Task: estimate the HISS result for Si-site Ir (Ir(Si)) in zinc-blende SiGe (ordered compound, not a random alloy, M_tot(q = +1) = 0 μB, M_tot(q = 0) = 1 μB) (remark: such values missed their lab check).
Answer: vertical transition energy for radiative electron capture, initial charge state +1 0.60 eV, optical ionization energy (vertical) for electron detrapping from charge 0 0.87 eV, vertical emission energy for radiative capture of a hole by the defect in charge state 0 0.48 eV and vertical photoionisation energy for hole release from charge state +1 0.75 eV

Task: estimate the DD-r2SCAN result for Zr-site Y (Y(Zr)) in monoclinic ZrO2 in P21/c, no. 14 (total magnetic moment 2 μB for q = +1 and 1 μB for q = 0, metastable configuration at q = 0) (remark: the same atoms are lower as another defect; such values missed their lab check).
Answer: vertical transition energy for radiative electron capture, initial charge state +1 3.85 eV

Q: What does DD-r2SCAN give for a missing Ga atom paired with Ga-site Si (v(Ga)–Si(Ga)) in Ga1 In1 O4 Zn1 in P2/m, no. 10 (no cation disorder, net spin moment per supercell 1 μB in charge state +1 and 0 μB in charge state 0) (remark: one charge is never the lowest (negative U); such values missed their lab check)?
A: The vertical transition energy for radiative electron capture, initial charge state +1 is 0.26 eV, the optical ionization energy (vertical) for electron detrapping from charge 0 is 3.39 eV, the vertical emission energy for radiative capture of a hole by the defect in charge state 0 is 0.69 eV and the vertical photoionisation energy for hole release from charge state +1 is 3.82 eV.

Q: What does DD-r2SCAN give for Be on Al's site next to a vacancy of N in wurtzite AlN in P63mc (net spin 0 μB at charge 0 and 1 μB at charge -1) (remark: such values missed their lab check)?
A: The vertical transition energy for radiative electron capture, initial charge state 0 is 0.18 eV, the optical ionization energy (vertical) for electron detrapping from charge -1 is 1.91 eV, the vertical emission energy for radiative capture of a hole by the defect in charge state -1 is 4.74 eV and the vertical photoionisation energy for hole release from charge state 0 is 6.47 eV.